Simulation summary

| Compound | Space group | System | Method | Work function φ [eV] |
|---|---|---|---|---|
| BaSi2 | P6/mmm | (11-20) surface, 4.1 Å film | DFT (LDA) | 3.52 |